Computed values

Formula & Space group & Case & Method & Remark & IP [eV] \\
\hline
GaBNP & C2/m, monoclinic & 2D sheet, 2L & HISS+SOC & doubtful: the k-points may have missed a band edge, or a crossing of bands & 6.25 \\
HgPb$_{2}$Br$_{4}$ (110) surface & C2/m, monoclinic & 8.4 Å slab & DFT (r2SCAN) & - & 6.23 \\
BeZnS$_{2}$ (010) surface & Pmc2$_{1}$, orthorhombic & 18.8 Å slab & mTASK & - & 6.22 \\
HfSnS$_{4}$ & - & P substitutional on S (next to 1 Hf and 2 Sn) in a sheet, 12.5% P doping & DFT-PBEsol & doubtful & 6.31 \\